Calculated properties

Compound & Symmetry & Theory & Bandgap of the input band structure (HSE06 with SOC) [eV] \\
\hline
tetragonal Mg$_{4}$TeSe$_{2}$S & No. 115 & r²SCAN's bands fitted to HSE06's (with spin-orbit coupling) & 2.76 \\